[HSEsol] TaC2 (#191): electronic density of states near the Fermi level (within about 0.2 eV) = 0.371 states/eV per atom, Fermi velocity averaged over the Fermi surface = 9.322 10⁵ m/s
[PBEsol+SOC] VMoSSe3 (#156), cell parameters taken from NbMoSSe3: net magnetization = 0.15 Bohr magnetons per atom
[rev-vdW-DF2] LiRh2NiC (P4/mmm): theoretical band gap = 0.00 eV
[r²SCAN+rVV10] BiSbSe2Te (#11): formation enthalpy = -0.27 eV atom⁻¹